crystal	symmetry	case	functional	remark	result
TiBiFe₂O₆	R3	+2% (0001) biaxial strain	DFT-PBEsol	-	maximum local spin moment 3.551 μ_B; energy relative to the unstrained structure 6.720 meV atom⁻¹; average in-plane stress (tensile positive) 4.964 GPa
SrCa₃Cr₄O₁₂	Pm	-	DFT-r2SCAN	-	net magnetic moment μ 0.00 Bohr magnetons per atom
BaSrZrSnO₆	Pmmm	-	DFT-PBE	doubtful	hole effective mass mh* harmonically averaged over directions 1.140 m_e
Sr2TiNbO6	P4/mmm	-3% biaxial strain in the (001) plane, other dimensions held	DFT-PBE	-	energy relative to the unstrained structure 34.81 meV atom⁻¹; average in-plane stress (tensile positive) -15.27 GPa